DFT results

Task: estimate the r2SCAN on r2SCAN+rVV10 geometries result for intact adsorbed C2H5 on uncovered (111) face of copper (at a coverage of 1.14/nm²).
Answer: work function with the adsorbate 4.36 eV